* Ta5C3N3(101) slab in No. 12: r²SCAN work function 3.73 eV